Simulation summary

Within r2SCAN meta-GGA, BaZnCr2O8 (R-3) is found to have a cell length a of 5.034 angstrom and a c of 21.85 angstrom.
Within mBEEF, Ca2Ga7Ge (P-4m2, tetragonal) is found to have an electronic DOS in a window of about ±0.4 eV centered on the Fermi energy of 0.278 states/eV per atom.
Ti_Al (site 3 of 5) in InAl5Sb6 (Pm, monoclinic) (substituted fraction x = 1/10) was studied in PBEsol+SOC, where its total magnetic moment per cell equals 1.002 μ_B, its largest single-site spin moment (m_max) equals 0.823 μ_B and its maximum magnitude of the site-projected orbital moment equals 0.031 μ_B.
PdNiSb (F-43m, cubic) was studied in GGA-PBEsol, where its wavenumber of the lowest-lying optical phonon at the Brillouin zone centre (negative if imaginary) equals 140.8 cm-1.